Calculated properties

diffusion of the Si self-interstitial along the Σ9 (221)[1-10] symmetric tilt grain boundary in fluorite CoSi2 / RPBE (remark: not checked against measurements; a path might leave an antisite behind; the defect's lowest form includes an antisite, and might come apart) / minimum migration barrier over directions, relative to the bulk value -2.01 eV / migration barrier in the easiest direction minus the bulk's, plus the segregation energy -2.55 eV
diffusion of the Al vacancy along the Σ5 (210)[001] symmetric tilt grain boundary in CsCl-type RuAl / r²SCAN (remark: not checked against measurements; not relaxed in its magnetic state) / minimum migration barrier over directions, relative to the bulk value -1.03 eV / migration barrier in the easiest direction minus the bulk's, plus the segregation energy -2.06 eV